Simulation summary

r2SCAN+rVV10 run on freestanding ZrO2 membrane with (111) faces and 5 cation layers, derived from the polar oIII polymorph (Pca2_1), polar direction [001], 1×2 periodicity, adsorbed F⁻ (positive face) and F substituting for lattice O (negative face), each at 1 per 92 Å² cell (remark: not checked against measurements; includes the effect of the field from its faces' net charge) finished: excess stress per surface in the direction of the 7.17 Å cell edge (positive values tensile) = 3.24 N/m, half the slab's total excess 2D stress perpendicular to the 7.17 Å lattice vector (tensile positive) = 2.79 N/m, absolute excess shear stress per surface along the 7.17 Å lattice vector = 0.01 N/m